Simulation summary

| formula | space group | system | method | remark | result |
|---|---|---|---|---|---|
| beta-gallium(III) oxide | - | Re substituting for Ga, charge +2, spin 1, on the Ga site with 6 O at a mean 2.00 Å, about C1 symmetry, nucleus: Ga with 6 O at 1.90 to 2.19 Å, 3.18 Å from the atom with the most spin | HSE06 | - | quadrupole coupling eQVzz/h of ⁶⁹Ga 13.5 MHz; field-gradient asymmetry η 0.59; net spin on the atom (in its Voronoi cell) 0.008 electrons; net s spin on the atom (in its PAW sphere) 0.005 electrons; net p spin on the atom (in its PAW sphere) 0.004 electrons; net d spin on the atom (in its PAW sphere) 0.001 electrons |
| bixbyite In2O3 | Ia-3 | Sn on In's site next to Zn on In's site, charge +1, spin 1/2, on the In site with 6 O at a mean 2.19 Å and the In site with 6 O at a mean 2.19 Å, about C1 symmetry, nucleus: Zn with 4 O at 2.01 to 2.15 Å, part of the defect, 2.63 Å from the atom with the most spin | r2SCAN on HSE06 geometries | a lower, rearranged state exists | net spin on the atom (in its Voronoi cell) 0.010 electrons |
| non-crystalline Al3O3N | - | reaction Al-N + NH3 → Al-NH2 + H-N of one molecule with one Al-N bond, one representative site: d(Al–N) = 2.04 Å, attacked Al neighbors 4 O + 1 N, leaving N neighbors 4 Al, ∠Al–N–Al = 108°, 117°, 124° from this bond | PBE0-D3(BJ) on r2SCAN+rVV10 geometries | a learned potential made the glass | theoretical gap of the cell at Γ (before the molecule comes) 5.47 eV |
| a-Al2O3 with F coverage of 7.2 nm⁻² | - | C atom (bonded to 3 C and Pt) of intact adsorbed Pt(MeCp)Me3, adsorbed at a surface density of 0.90 × 10¹⁴ per cm² | PBEsol ΔSCF on r2SCAN+rVV10 geometries | not checked against measurements; one small patch, and a learned potential made the glass; the surface is metastable, as it has a lower form | core-level C 1s binding-energy shift (relative to C bonded to 3 C and Pt in gaseous Pt(MeCp)Me3) 0.70 eV |
| formation of AlCl2* and Cl* from AlCl3* on the Al/Ni-terminated NiAl(110) slab with CO preadsorbed at a surface density of 8.5 nm⁻² | - | slab cell with a surface area of 0.94 nm² | RPBE//rev-vdW-DF2 | the barrier may be too high, as the path starts above the reactants' lowest state; the saddle has no imaginary mode on a rigid slab; the reactant is unbound in this method, so this means little | activation barrier from the adsorbed reactant 0.68 eV |
| bare Mo(110) | - | O atom (bonded to C) of intact adsorbed Co(CO)3(NO), coverage 0.89 per nm² | r2SCAN ΔSCF on r2SCAN+rVV10 geometries | not checked against measurements | initial-state part of the O 1s shift (relative to O bonded to C in gaseous Co(CO)3(NO), after adding the adsorbate-free surface's work function) -0.61 eV |
| SiO2(101) (α-cristobalite, 4.9 single silanols/nm²) | - | band of the Si-O stretch of O bonded to Hf and Si (mixed with the Hf-O stretch of O bonded to Hf and Si; one mode per cell) at the reacting site before the step O-HfCl3* + H2O → O-HfCl2(OH)* + HCl (earlier: HfCl4 binds at O-H and loses Cl as HCl), 1.6 nm² per periodic cell | PBEsol | not checked against measurements; rough, from few k-points | infrared intensity (per cell, summed over both in-plane directions) 270 km/mol |
| gaseous W(OMe) | - | name: methoxotungsten | binary-encounter-Bethe (BEB) theory on G0W0 levels//ωB97X-D3(BJ) | not checked against measurements; a ground state's spin is unsure | electron-impact ionization rate coefficient (Maxwellian electrons, kT = 2 eV) 1.8e-15 m³/s; electron-impact ionization rate coefficient (Maxwellian electrons, kT = 3 eV) 8.2e-15 m³/s; electron-impact ionization rate coefficient (Maxwellian electrons, kT = 5 eV) 3.3e-14 m³/s; electron-impact ionization rate coefficient (Maxwellian electrons, kT = 10 eV) 1.2e-13 m³/s |
| wurtzite AlN | P63mc | O on N's site next to O on N's site, charge -1, spin 1/2, about C1 symmetry, nucleus: Al with 1 O at 1.91 Å and 3 N at 1.93 to 1.98 Å, with the most spin | DD-PBE0 on HSE06 geometries | this charge is never the stable one; the isotropic part lacks core polarization | isotropic ²⁷Al hyperfine coupling a 208 MHz; axial ²⁷Al hyperfine coupling b (A∥ = a + 2b) 15.1 MHz |
| iridium monosilicide | Pnma, #62 | interstitial Mo atom | r2SCAN | - | Bader charge of Mo 0.36 e; magnetic moment of Mo 0 μB; relaxation volume 23.1 Å³; shortest Mo-Si distance 2.32 Å; shortest Mo-Ir distance 2.48 Å |
| monoclinic HfO2 | P21/c | interstitial Ni, net spin 1 μB at charge +3 and 0 μB at charge +2 | HISS + one-dimensional multiphonon theory with HSE06 coupling | the host also self-traps holes; the repulsion is overstated; depends on where the coupling is taken; such values missed their lab check badly, and real capture can be far faster | direct multiphonon capture cross-section at 300 K (hole capture at charge +2) 5.3e-21 cm² |
| amorphous InGaZnO4 quenched at 3 K/ps | - | O atom (bonded to 3 In and 1 Ga at 2.03 to 2.21 Å), non-defective cell, melt-quench realization 6 | r2SCAN with semicore states | such values missed their lab check; a learned potential made the glass | quadrupole coupling C_Q of ¹⁷O 2.06 MHz |
| HI adsorbed on Al-terminated D023-ZrAl3(110) | - | - | rev-vdW-DF2 | this method missed its lab check on binding energies; some starts fell apart, so it may be short-lived | harmonic free energy of adsorption at 10 Pa (200 °C) 0.64 eV; harmonic free energy of adsorption at 10 Pa (300 °C) 0.86 eV; harmonic free energy of adsorption at 10 Pa (400 °C) 1.07 eV |
| clean C54-TiSi2(001) slab | - | Al atom (in CH3AlCl2; bonded to C and 2 Cl, and to 2 Si and 2 Ti of the surface) of reacted AlMeCl2 (inserted into a surface bond), adsorbed at a surface density of 0.64 × 10¹⁴ per cm² | r2SCAN ΔSCF on r2SCAN+rVV10 geometries | not checked against measurements; the thin slab distorts; the surface is metastable, as it has a lower form; other products may be lower | core-level Al 2p3/2 binding-energy shift (relative to Al bonded to C and 2 Cl in gaseous AlMeCl2, after adding the adsorbate-free surface's work function) -3.60 eV; initial-state part of the Al 2p3/2 shift (relative to Al bonded to C and 2 Cl in gaseous AlMeCl2, after adding the adsorbate-free surface's work function) -0.30 eV; final-state (screening) part of the Al 2p3/2 shift (relative to Al bonded to C and 2 Cl in gaseous AlMeCl2, after adding the adsorbate-free surface's work function) -3.30 eV |
| HZO | Pc, #7 | complex of Sr substituting for Hf and F substituting for O, polar orthorhombic phase, Hf and Zr in alternate (001) planes, charge 0, spin 1/2, on the O site with 2 Hf and 1 Zr at a mean 2.11 Å, about C1 symmetry, nucleus: F with 1 Zr at 2.15 Å, 1 Hf at 2.17 Å, 1 Sr at 2.25 Å and 1 O at 2.35 Å, part of the defect, 5.23 Å from the atom with the most spin | HSE06 | this charge is never the stable one; the defect's images may have set the spin's place; in a test radical the isotropic part was over 25% off the all-electron value | principal ¹⁹F hyperfine value (smallest in size) -2.45 MHz; principal ¹⁹F hyperfine value (middle in size) -2.62 MHz; principal ¹⁹F hyperfine value (largest in size) 4.15 MHz; core-polarization part of the isotropic ¹⁹F hyperfine coupling -0.60 MHz |
| clean (101)-oriented anatase-type TiO2 surface | - | C atom (bonded to H, 2 C and Mg; one of 2 alike) of intact adsorbed MgCp2, adsorbed at a surface density of 0.86 × 10¹⁴ per cm² | r2SCAN ΔSCF on r2SCAN+rVV10 geometries | its lab check passed, but had no case like this; partly dissociated, with a bond stretched by over 18% | core-level C 1s binding energy (from the vacuum level of the adsorbate-free surface, calibrated to one measured line) 288.81 eV |